strontium cobalt osmium oxide (Sr2CoOsO6) (I4/m), (100) face, 5.5-Å-thick slab by PBEsol+SOC (remark: doubtful) => net magnetic moment μ 0.15 Bohr magnetons per atom
HMnCl3 (P-1) by r2SCAN meta-GGA (remark: not the ground state) => net magnetic moment μ 1.00 Bohr magnetons per atom
vanadium manganese silicide (V5Mn6Si) (Cmmm), (010) face, 18.0-Å-thick slab by r2SCAN meta-GGA (remark: doubtful) => net magnetic moment μ 0.49 Bohr magnetons per atom
intermetallic Fe6Co5Ni (P-3m1) by PBEsol+SOC => net magnetic moment μ 2.13 Bohr magnetons per atom